Calculated properties

According to r²SCAN+rVV10, InGaS2 [P63mc] has a V/N of 24 Å^3/atom.
According to DFT (PBE), TiW [Cmmm] (+2% biaxial strain in the (001) plane) has a V/N of 16 Å^3/atom.